First-principles data

* Ti4C3O (Cmmm), B substituting for C (site 2 of 2), 1 in 12: r2SCAN meta-GGA substitution energy 1.0 eV
* MgPt3 (Cmmm), Cd substituting for Mg, 1 in 8: r2SCAN meta-GGA substitution energy 1.3 eV